{"compound": "InSe", "space_group": "Pmmn", "system": "Cd substituting for In (6-fold site), 1 in 12", "method": "DFT (r2SCAN)", "energy of substitution [eV]": 0.1}